At the PBEsol level, a nanosheet of SnHf3S4Se4 shows an E_mix (reference: HfSSe and SnSSe sheets of the same type) of 37.45 meV atom⁻¹.
According to PBE+D3, the (0001) surface of β-Si3N4 (P63/m) (5.8 Å film) has an ionization energy of 6.15 eV.